Simulation summary

1. polar tetragonal (P4mm) BaTiO₃(001) slab between the (001) faces of two short-circuited chromium electrodes, 16 cation planes thick, ending in TiO2 below and BaO above, bcc Cr strained to fit the film, single domain, polarized away from the top interface, at the interface that the polarization points away from: r2SCAN+rVV10 (remark: not checked against measurements; an interface reacted) areal density of contacts from the film's O to the electrode's Cr 6.4 per nm², shortest length of contacts from the film's O to the electrode's Cr 1.75 Å, mean length of contacts from the film's O to the electrode's Cr 1.75 Å, areal density of contacts from the film's Ba to the electrode's Cr 31.8 per nm², shortest length of contacts from the film's Ba to the electrode's Cr 2.76 Å, mean length of contacts from the film's Ba to the electrode's Cr 3.49 Å
2. a shorted capacitor of tetragonal (P4mm) PbTiO3 (001) between Cr(001) electrodes, 17 cation planes thick, ending in PbO, bcc Cr strained to fit the film, abrupt single-domain model, at the interface that the polarization points toward: r2SCAN+rVV10 (remark: not checked against measurements) areal density of contacts from the film's O to the electrode's Cr 6.6 per nm², shortest length of contacts from the film's O to the electrode's Cr 1.99 Å, mean length of contacts from the film's O to the electrode's Cr 1.99 Å, areal density of contacts from the film's Pb to the electrode's Cr 33.2 per nm², shortest length of contacts from the film's Pb to the electrode's Cr 2.58 Å, mean length of contacts from the film's Pb to the electrode's Cr 3.21 Å